Crystal & Space group & Theory & Remark & Conduction-band effective mass [m0] \\
\hline
intermetallic NbV$_{2}$Mn$_{3}$Al$_{6}$ & Imm2 & r2SCAN meta-GGA & - & 0.55 \\
Cu$_{2}$CdSiS$_{2}$Te$_{2}$ & Fmm2 & r2SCAN meta-GGA & doubtful & 0.19 \\
Mg2Cd3S3Se2 & R3m & BLYP & - & 0.14 \\
Au$_{2}$P$_{2}$SeS$_{3}$ & P1 & HSE06+D3(BJ) & doubtful & 0.32 \\